{"compound": "methylated a-SiO2 slab modeling SiOCH, bearing 2.8 Si-CH3 groups and 1.4 OH groups per nm²", "system": "reaction [C4H10O3Si]H* + Ru(EtCp)2 → [C4H10O3Si]Ru(EtCp)* + EtCpH (Ru(EtCp)2 = bis(ethylcyclopentadienyl)ruthenium) at a full inhibitor layer of butyltrihydroxysilane (bound by Si(nBu)(OH)3 → SiC4H11O3* + H*; 2.8 per nm²), less one molecule per cell,, slab cell with a surface area of 1.45 nm²", "method": "r2SCAN+rVV10", "remark": "an unconfirmed saddle; one patch of a glass that a learned potential made; the slab may have a lower form", "length of the reacting H–C bond in the transition-state structure [Å]": 1.36, "length of the reacting Ru–O bond in the transition-state structure [Å]": 2.12, "length of the reacting O–H bond in the transition-state structure [Å]": 1.24, "smallest of 5 reacting Ru–C interatomic distances at the saddle point [Å]": 2.23, "longest of 5 reacting Ru–C distances in the TS geometry [Å]": 3.06}
{"compound": "GaN, layered hexagonal, buckling suppressed by constraint, Sc dopant on 41.7% of cation sites", "system": "+1% biaxial strain relative to the wurtzite phase's (0001) plane, one Ga28Sc20N48 SQS cell", "method": "LDA", "remark": "not checked against measurements", "film energy relative to the wurtzite-type film [meV per formula unit]": 186.8}
{"compound": "w-Al0.67Sc0.33N:Y with Y at 2.08% of cation sites", "system": "0 GPa, Al31Sc16YN48 quasirandom supercell, single configuration", "method": "r2SCAN+rVV10", "volume per cation [Å³]": 23.26, "axial ratio": 1.526, "mean wurtzite internal parameter u": 0.3962}
{"compound": "wurtzite GaN", "space_group": "P63mc", "system": "Li on Ga's site next to interstitial Li, charge -1, Cs symmetry", "method": "r²SCAN", "remark": "further local modes may be missing", "2nd smallest bond length r(Li–N) at the defect centre [Å]": 1.901, "shortest Li–N bond length at the defect [Å]": 1.846, "net spin magnetic moment [μ_B]": 0}
{"compound": "the gas-phase ion-pair formation e⁻ + Ni(CO)2(NH3) → Ni(CO)2⁻ + NH3⁺ + e⁻", "method": "CCSD(T)//ωB97X-D3(BJ)", "remark": "not checked against measurements; spin-contaminated", "thermochemical reaction threshold ΔE(0 K) [eV]": 10.83}
{"compound": "interstitial H near the Si(001)/HfO2 interface", "system": "0.9 Å into the Si from interface 1, the upper (001) face of Si against HfO2, bonded to 1 O at charge +1, bonded to 1 Si at charge -1", "method": "HSE06", "remark": "one site in one model", "net spin moment, q = 0 [μ_B]": 1, "nearest-neighbor distance of the H atom, to Si, charge state 0 [Å]": 1.526, "IAO charge on the hydrogen atom (q = 0) [e]": -0.17, "largest Hirshfeld-projected spin on any one atom, an Si atom, charge state 0 [μ_B]": 0.32}
{"compound": "vapor-phase elimination of atomic Cl from WH2Cl3 to give WH2Cl2", "method": "CCSD(T)//ωB97X-D3(BJ)", "remark": "not checked against measurements; a structure keeps a stray imaginary mode", "ΔE_diss(0 K) [eV]": 3.56}
{"compound": "the gas-phase dissociation ReO2F → ReOF + O", "method": "PBE0-D3(BJ)//ωB97X-D3(BJ)", "remark": "not checked against measurements", "ΔE_diss(0 K) [eV]": 6.76}
{"compound": "LaCl3(10-10)", "system": "reaction La(NH3)2* + 3 Cl* → La vacancy + LaCl3(NH3)2(g) at a top La atom (originally bonded to 8 Cl), A = 1.96 nm² per surface cell", "method": "RPBE//r2SCAN+rVV10", "remark": "not checked against measurements; a state may be metastable", "desorption energy of the volatile etch product [eV]": 1.36}
{"compound": "Hf0.5Zr0.5O2:La (6.25 cat%) in the monoclinic P21/c phase with compensating V_O on 1.56% of sites", "system": "polar-phase (001) in-plane lattice, ε∥ = +2%, this phase in its lowest-energy epitaxial orientation, single quasirandom Hf15Zr15La2O63 supercell", "method": "HSE06 on r2SCAN+rVV10 geometries", "remark": "not checked against measurements", "computed bandgap (counting any defect levels) [eV]": 4.99}
{"compound": "gas-phase reaction Al(N(CH3)2)2(CH3) → Al(N(CH3)2)(CH3N)(CH3) + CH3", "method": "a collision-limit estimate on PBE0-D3(BJ) with Lindemann falloff", "remark": "not checked against measurements", "log k upper limit (base 10, k in s⁻¹) at 300 °C and 100 Pa N2": -12.0}
{"compound": "In-Ga-Zn oxide (amorphous, 10:1:1 metal atomic ratio)", "system": "O atom (bonded to 4 In; 2.60 Å from the defect) at an O vacancy holding one H (charge +1; as H on metal; the missing O was bonded to 4 In; nearest metals In at 2.2 Å, In at 2.2 Å, In at 2.5 Å, In at 3.1 Å and Zn at 3.4 Å)", "method": "HSE06 on r2SCAN geometries", "remark": "such values missed their lab check; a learned potential made the glass; the sign means little, as η is near 1", "oxygen-17 quadrupolar coupling C_Q [MHz]": 1.32}
{"compound": "the reaction 5 Al(CH3CH(CH2)CH3)3(g) + ScCp2Cl(g) → Al3Sc(s) + AlCp(g) + AlCl(g) + CpH(g) + 15 CH3C(CH2)CH3(g) + 7 H2(g)", "method": "ωB97M(2) with measured sublimation enthalpies and rev-vdW-DF2's formation energy of the solid", "remark": "the same calculation in ωB97M-V missed its lab check", "enthalpy of reaction at 298 K [eV]": 13.82}
{"compound": "an extra Zn atom in organosilicate glass (SiCOH) with one methyl group to each Si", "system": "charge 0, mean over cells' lowest sites", "method": "r²SCAN", "remark": "the glass is a bond-switching model", "net Bader charge of Zn [e]": 0.33, "net magnetic moment (spin) [μ_B]": 0}
{"compound": "BCl3 on bare TiN(111) (Ti termination)", "system": "coverage 1.08 per nm², reacted: split into BCl (on Ti) and 2 × Cl (on Ti), 2 B-Cl bonds opened", "method": "r2SCAN+rVV10", "remark": "this method missed its lab check; the slab's magnetism is unchecked; the slab's magnetism is probably much exaggerated; other products may be lower", "ΔE_ads, reactive, from the gas phase (exothermic < 0) [eV]": -6.40}
{"compound": "P21/c monoclinic ZrO2 with 6.25% La and 3.12% Ce cation-site substitution and 1.56% compensating O-site vacancies", "system": "0 GPa, Zr29La2CeO63 quasirandom supercell, single configuration", "method": "PBEsol", "remark": "not checked against measurements", "min(apc, bpc, cpc) [Å]": 5.164, "pseudocubic lattice parameter bpc, with apc ≤ bpc ≤ cpc [Å]": 5.253, "longest edge of the pseudocubic cell [Å]": 5.307}
{"compound": "wurtzite GaN with Mg on 12.5% of the cation sites and Si on 12.5% of the cation sites", "system": "stress-free, one quasi-random Ga36Mg6Si6N48 cell, single domain", "method": "HSE06", "remark": "not checked against measurements", "stiffness tensor element c11 [GPa]": 348, "stiffness tensor element c12 [GPa]": 128, "stiffness tensor element c13 [GPa]": 97, "stiffness tensor element c33 [GPa]": 367, "stiffness tensor element c44 [GPa]": 97}
{"compound": "clean cobalt (0001) surface", "system": "reaction Ru(EtCp)2 → C14H17Ru* + H* (by C-H scission; Ru(EtCp)2 = bis(ethylcyclopentadienyl)ruthenium) at a full inhibitor layer of acetylacetone (enol) (bound by Hacac → C5H7O2* + ½ H2; 2.7 per nm²), cell footprint 1.47 nm², gas pressure set to 10 Pa", "method": "transition-state theory on optB88-vdW//r2SCAN+rVV10", "remark": "not checked against measurements; assumes that the H is carried off; the inhibitors move aside, over an unknown barrier; with estimated vibrations", "log10 of the net rate per site in s⁻¹ at 150 °C, ignoring competing reactions": -22.4, "log10 of the net rate per site in s⁻¹ at 250 °C, ignoring competing reactions": -18.4, "log10 of the net rate per site in s⁻¹ at 350 °C, ignoring competing reactions": -15.6}
{"compound": "clean Si0.5Ge0.5(001)-2×1, strained to the lattice of Si (−2.0%)", "system": "reaction AsH3(g) → AsH2* + H* (dissociative adsorption; AsH2 goes to the Ge atom and H to the Si atom) at the two atoms of one dimer (bare Si and bare Ge), 2.36 nm² cell", "method": "r2SCAN+rVV10", "remark": "not checked against measurements; one random arrangement of the alloy; the adsorbed state is at another site", "reactant adsorption energy (negative if bound) [eV]": -1.08}
{"compound": "rutile TiO2 with 2 Ga for Ti and 2 Sb for Ti in 8 formula units", "system": "lowest arrangement found, stress-free, space group Cmmm", "method": "r2SCAN+rVV10", "remark": "not checked against measurements", "normalised weight w_O at the valence band edge": 0.99, "Ti contribution to the conduction band minimum": 0.70, "O contribution to the conduction band minimum": 0.12, "Ga contribution to the conduction band minimum": 0.09, "Sb contribution to the conduction band minimum": 0.09}
{"compound": "CO adsorbed on Al/Co-terminated CoAl(110)", "method": "rev-vdW-DF2", "remark": "this method missed its lab check", "adsorption energy E_ads (negative = bound) [eV]": -2.30, "ΔEf (vs. CH4(g), H2O(g), H2(g)) [eV]": 0.45}
{"compound": "splitting of adsorbed CN into adsorbed carbon and nitrogen atoms on the iridium (111) surface already carrying 3.9 carbon atoms per square nanometer", "system": "lateral cell area: 1.03 nm²", "method": "optB88-vdW//rev-vdW-DF2", "remark": "the same calculation in rev-vdW-DF2 missed its lab check on clean surfaces' barriers; the barrier may be too high, as the path starts above the reactants' lowest state; the layer rearranges into a higher form than its reference, and a lower one may exist; the search may have missed a lower arrangement of the layer", "activation energy from the adsorbed reactant [eV]": 2.40, "Ea,rev (from separately adsorbed products) [eV]": 1.72, "coverage-induced shift of the transition-state energy from its clean-surface value, both relative to the gas phase [eV]": 0.99}
{"compound": "gas-phase reaction Hf(CH3)2Cp2 + cyclo[CH2SiH2CH2SiH2] → Hf(CH2SiH2CH2SiH2CH3)(CH3)Cp2", "system": "second reactant: a molecular model of a carbosilane ring of two Si; surface modeled: a low-k organosilicate", "method": "ωB97M-V//ωB97X-D3(BJ)", "remark": "not checked against measurements", "reaction enthalpy ΔHr (298 K) [kJ mol⁻¹]": -109.3, "molar Gibbs energy change on reaction at 100 °C and a pressure of 1 bar [kJ mol⁻¹]": -44.7, "molar Gibbs energy change on reaction at 200 °C and a pressure of 1 bar [kJ mol⁻¹]": -26.0, "molar Gibbs energy change on reaction at 300 °C and a pressure of 1 bar [kJ mol⁻¹]": -7.2, "molar Gibbs energy change on reaction at 400 °C and a pressure of 1 bar [kJ mol⁻¹]": 11.7}
{"compound": "a-In2O3", "system": "O atom (bonded to 3 In; to 4 In without the defect; 3.10 Å from the defect) at an O vacancy (charge 0; the missing O was bonded to 4 In; nearest metals In at 1.8 Å, In at 2.2 Å, In at 2.9 Å, In at 3.0 Å and In at 3.1 Å)", "method": "r²SCAN", "remark": "not checked against measurements; a learned potential made the glass; it may ionize in a larger cell; includes a lasting rearrangement of the glass; with the core hole its sign may differ", "initial-state chemical shift of the O 1s binding energy from its mean in the defect-free film [eV]": 0.17, "O 1s binding energy shift in the initial-state approximation, relative to the same atom without the defect [eV]": -0.33}